{"compound": "Mn3SnGe2", "space_group": "No. 191", "method": "r2SCAN", "log moment slope with log volume": 1.31, "hydrostatic bulk modulus [GPa]": 68.2}
{"compound": "FeNi3Al4", "space_group": "P4/mmm", "method": "r2SCAN", "log moment slope with log volume": 1.85, "hydrostatic bulk modulus [GPa]": 155}
{"compound": "WCr", "space_group": "No. 74", "method": "r2SCAN", "log moment slope with log volume": 6.79, "hydrostatic bulk modulus [GPa]": 227}
{"compound": "Ag3FeF7", "space_group": "No. 65", "method": "r²SCAN+U", "log moment slope with log volume": -0.09, "hydrostatic bulk modulus [GPa]": 66.8}
{"compound": "Fe5Ir", "space_group": "No. 65", "method": "r2SCAN", "log moment slope with log volume": 0.56, "hydrostatic bulk modulus [GPa]": 198}
{"compound": "Nb2Cr4Si5", "space_group": "No. 72", "method": "r2SCAN", "log moment slope with log volume": 5.51, "hydrostatic bulk modulus [GPa]": 164}
{"compound": "FeCo3Sb12", "space_group": "No. 148", "method": "r2SCAN", "log moment slope with log volume": 3.02, "hydrostatic bulk modulus [GPa]": 88.1}
{"compound": "La4SiSb2", "space_group": "I-42d", "method": "r²SCAN+rVV10", "log moment slope with log volume": 17.8, "hydrostatic bulk modulus [GPa]": 50.5}